{"formula": "Li2ScReN4", "sg": "I212121", "xc": "DFT-r2SCAN", "ΔE_hull [meV/atom]": 112, "E_coh [eV atom⁻¹]": 5.17, "theoretical density [g/cm^3]": 4.82, "formation energy per atom including spin-orbit coupling [eV atom⁻¹]": -0.923}
{"formula": "Rb3SeF7", "sg": "P4/mbm", "xc": "DFT-r2SCAN", "ratio of bulk modulus to shear modulus": 2.32, "longitudinal elastic wave velocity (v_l) [km/s]": 3.37, "transverse wave speed c_T [km/s]": 1.76, "Debye-averaged speed of sound [km/s]": 1.97, "Debye temperature [K]": 223, "κ_min [W m⁻¹ K⁻¹]": 0.55}